[r²SCAN] CuPt-ordered In2PAs (space group R3m), Zn substituting for In (next to 3 As and 1 P), 1 in 14: lattice parameter along the a axis = 4.209 Å, unit-cell parameter c = 20.79 Å, ⟨d_NN⟩ (dopant site, 4-fold coordination) = 2.439 Å, relative change in volume per atom = -1.842 %
[PET-OMat-S (machine-learned potential)] Sc4Ge2Sb (space group I-42d, no. 122), Bi incorporated on the Sb sublattice, on 1 of 4 sublattice sites: substitutional energy = 0.7 eV
[GGA-PBEsol] BiHgRbBr6 (space group P312, no. 149): computed smallest direct gap = 2.503 eV
[r²SCAN] AlMg2NaS4 (space group I-42m, no. 121), neutral Mg antisite on the Al site, supercell size: 64 atoms: total spin magnetic moment of the cell = 1 Bohr magnetons, maximum local spin moment = 0.137 Bohr magnetons
[GGA-PBEsol] Al2V5C3 (space group R-3m, no. 166), neutral Al vacancy, 40-atom cell, chemical potentials of the pure elements: formation enthalpy = 3.1 eV
[HSE] CrCuGeS4 (space group C2/m, no. 12), neutral Ge antisite on the S site (next to 1 Cr, 1 Cu and 2 Ge), supercell size: 28 atoms (remark: doubtful: the moment doesn't fit the electron count, so bands are partly filled on this k-mesh): computed highest occupied to lowest unoccupied eigenvalue gap = 0.000 eV, total spin magnetic moment of the cell = 1.75 Bohr magnetons, maximum local spin moment = 3.157 Bohr magnetons
[r²SCAN] MnFe2 (space group Fmmm), (001) surface, 17.9 Å film: magnetization M = 1.9 μ_B/atom
[MACE-MPA-0 (machine-learned potential)] HfZr2TiN4 (space group P-6m2), (11-20) surface, 6.2 Å film: surface energy σ = 2.2 J/m2
[TM] AuY (100) (space group Cmcm, no. 63), t_film = 11.1 Å: computed bandgap = 0.0 eV
[MACE-MPA-0 (machine-learned potential)] NbTaP2 (space group Pc, no. 7): average volume per atom = 15 A^3/atom
[GGA-PBEsol] Cu5Ge (100) (space group C2/m, no. 12), t_film = 11.4 Å: DOS within ~0.2 eV of E_F = 0.320 states/eV per atom
[rVV10] rhombohedral bismuth triselenide (space group R-3m, no. 166), S incorporated on the Se sublattice (6-fold site), on 1 of 21 sublattice sites: substitutional energy = -0.2 eV